First-principles data

Crystal, Symmetry, Theory, Result
MoPd2Pt, I4/mmm, r²SCAN, shortest Mo–Pt bond length 2.71 Å; Pd–Pd nearest-neighbor distance 2.71 Å
Zr5BiP2, I4/mcm, r²SCAN, shortest Zr–P bond length 2.65 Å; shortest Zr–Bi bond length 3.04 Å
Tl2CuPu3O12, C2/m, r²SCAN, shortest Pu–O bond length 1.76 Å; shortest Cu–O bond length 1.90 Å; shortest Tl–O bond length 2.69 Å
SnTe2, Ibam, r2SCAN+rVV10, shortest Sn–Te bond length 2.78 Å